First-principles data

## gaseous Y(MeCp)3, name: tris(methylcyclopentadienyl)yttrium
ωB97M-V//ωB97X-D3(BJ) results
remark: more diffuse functions might bind the anion more
Y 4d weight in the excess-electron MO of the relaxed anion: 53 %
C 2p weight in the excess-electron MO of the relaxed anion: 17 %
Y 5s weight in the excess-electron MO of the relaxed anion: 17 %
proportion of the additional electron's orbital in the relaxed negative ion not described by the free atoms' occupied shells: 11 %
rms radius of the added electron's orbital at the anion equilibrium geometry: 2.4 Å

## gaseous YCl, name: yttrium monochloride
ωB97M-V//ωB97X-D3(BJ) results
Y 4d weight in the excess-electron MO of the relaxed anion: 80 %
proportion of the additional electron's orbital in the relaxed negative ion not described by the free atoms' occupied shells: 20 %
rms radius of the added electron's orbital at the anion equilibrium geometry: 1.7 Å

## gaseous YH, name: yttrium monohydride
ωB97M-V//ωB97X-D3(BJ) results
Y 4d weight in the excess-electron MO of the relaxed anion: 81 %
proportion of the additional electron's orbital in the relaxed negative ion not described by the free atoms' occupied shells: 19 %
rms radius of the added electron's orbital at the anion equilibrium geometry: 1.8 Å